Computed values

[r2SCAN+rVV10] clean Ir(111), F atom (bonded to Ir of the surface; one of 2 alike) of the adsorbed product of the step WF5* → WF4* + F* (earlier: WF6 dissociates at its bond to F), at a coverage of 0.98/nm² (remark: the product may have lower forms): F–Ir bond length to the surface = 1.93 Å, height z (z = 0 at the top heavy atom of the adsorbate-free surface) = 2.0 Å